Simulation summary

compound; symmetry; case; theory; remark; calculated energy gap [eV]
rhombohedral CsYIn₂Br₆; R3, No. 146; -; HSE06; -; 3.56
tetragonal Ca₂Sn₂SiP; P4mm, No. 99; cell parameters taken from Ca₂Sn₂AsP; LAK; -; 0.00
rhombohedral RaGa₂H₆; R3m, No. 160; -; DD-RSH-CAM; -; 4.52
monoclinic C₄BiSbO₆; Cm, No. 8; -; rVV10; -; 2.00
tetragonal B₂NAs; P4̄m2, No. 115; +1.6% axial strain in the [001] direction; CAM-B3LYP; -; 3.90
rhombohedral Pb₂Zn₂Se₃Te; R3m, No. 160; -; r²SCAN; -; 0.79
tetragonal KNa₄CuO₂Se; P4/mmm, No. 123; -; HSE12; -; 3.20
tetragonal Ga₂CO; P4̄m2, No. 115; -; PBEsol; -; 0.74
orthorhombic KHg₂AlS₄; I222, No. 23; under 1.5 GPa; LDA; -; 0.86
Cu2CoGeSe4; I-42m; -; r²SCAN+rVV10; doubtful: the gap is so narrow that the bands may be crossed or inverted; 0.08
tetragonal KAlS₂; I4̄m2, No. 119; -; OFR2; -; 2.71
monoclinic Lu₇InO₁₂; Pm, No. 6; -; HSE06; -; 4.00
tetragonal Hg₃SeTe₂; P4̄m2, No. 115; -; r²SCAN; -; 0.00
tetragonal CuIn₂PSe₂; I4̄m2, No. 119; -; sX-LDA; -; 0.91
ZnAgIn2Al6; Amm2; -; BEEF-vdW; -; 0.00
V2Ru3Zn; P4/mmm; -1.6% uniaxial strain along [001]; r²SCAN; -; 0.00
trigonal MgZrTeO₆; P312, No. 149; +3% equibiaxial strain in (112̄0), other strain components zero; HSE06; -; 4.13
trigonal CdHgSeTe; P3m1, No. 156; -; revM06; -; 1.57
monoclinic Bi₂TaNbO₈; P2, No. 3; -; HSE06; -; 3.50
monoclinic Zr₃S₃Se₂Te; Cm, No. 8; +0.75% isotropic strain within the (001) plane; HSE06+D3(BJ); -; 0.63
monoclinic Ge₂SSe₃; C2/m, No. 12; -; r²SCAN+rVV10; -; 0.00
tetragonal CaCo₂Si₂; I4/mmm, No. 139; -2.4% isotropic strain within the (001) plane; PBEsol; -; 0.00
hexagonal Ti₂MoS₄Se₂; P6̄m2, No. 187; cell parameters taken from W₂MoS₄Se₂; rVV10; -; 0.00
monoclinic Sn₆SeTe₅; C2/m, No. 12; -; TASK; -; 0.23
tetragonal TiZrSn₂As₂; P4mm, No. 99; -; vdW-DF3-opt1; -; 0.00
orthorhombic KTlAgTaSe₄; I222, No. 23; -; TM; -; 1.76
tetragonal YTiRu₂; P4/mmm, No. 123; -; SCAN+rVV10; -; 0.00
Li2Sc2Se3Te; C2; -; r²SCAN; -; 2.30
trigonal SnBi₄Se₇; P3̄m1, No. 164; -; HISS+SOC; -; 0.16
rhombohedral LiAl₂NbO₆; R3, No. 146; -; TASK; -; 4.56
MgCuAgHfTe4; I-4; -; r²SCAN+D3(BJ); -; 1.31
monoclinic Na₂LaBiSe₄; P2/m, No. 10; -; HSE06; -; 2.14